DFT results

* Sn$_2$Mg$_2$Ba (P4/nmm): DFT (r2SCAN) heat of formation -0.58 eV atom⁻¹
* BiRhBa (C2/m): r²SCAN+rVV10 heat of formation -0.69 eV atom⁻¹
* C$_{15}$H$_{10}$BrClO$_3$ (P$\bar{1}$): r²SCAN+rVV10 heat of formation -0.18 eV atom⁻¹
* La3CuIn3 (C2/m): DFT (r2SCAN) heat of formation -0.53 eV atom⁻¹
* Hf3VPd12 (P4/mmm): DFT (r2SCAN) heat of formation -0.73 eV atom⁻¹
* ErNaS$_2$ (R$\bar{3}$m): DFT (r2SCAN) heat of formation -2.15 eV atom⁻¹
* Nb5PdAu4 (P4/mmm): DFT (r2SCAN) heat of formation -0.17 eV atom⁻¹
* C$_{12}$H$_{22}$Co$_5$O$_{14}$ (P$\bar{1}$): r²SCAN+rVV10 heat of formation -0.72 eV atom⁻¹